Calculated properties

1. silicon in the (001) face of germanium at −1.5 percent strain with the bromine chemical potential set to Δμ = −0.05 eV: DFT (r2SCAN) surface free energy γs 0.283 J/m², chemical potential Δμ at clearing -0.834 eV, distance in chemical potential to a phase boundary 0.73 eV, segregation energy E_seg -0.221 eV